With DFT-PBEsol, we obtain for GaBAs₂ (space group R3m, rhombohedral) (remark: doubtful: the gap is so narrow that the bands may be crossed or inverted) a calculated direct gap Eg,dir of 0.149 eV.

With hybrid DFT (HSE06), we obtain for MgC₂ (space group P4₂/mnm, tetragonal) (-1.5% biaxial strain in the (100) plane) a calculated direct gap Eg,dir of 3.890 eV, an E(ε) − E(0) of 1.496 meV atom⁻¹ and an average of the two in-plane principal stresses (tension taken as positive) of -1.199 GPa.

Calculations on KAlTe2 (space group P42/m) (+3% biaxial strain in the (001) plane) with DFT (r2SCAN) yield a calculated direct gap Eg,dir of 2.767 eV.

Calculations on GeSb₄S₇ (space group P-3m1, trigonal) (+1.5% biaxial strain in the (0001) plane, other dimensions held) with r²SCAN0 yield a calculated direct gap Eg,dir of 1.635 eV.